[PBEsol] tungsten (Im3̄m), step running along [01̄1] that results from misorientation towards (100) on the (211) surface, no reconstruction, monolayer-high, from the (833) vicinal surface with 10.0 Å wide terraces: drop in ledge energy per repeat length on geometry optimization = 58 meV, number of extra broken bonds per step period relative to the terraces (3.28 Å cutoff) = 0.67, periodicity L along the step direction = 4.46 angstrom, height difference between adjacent terraces = 1.29 angstrom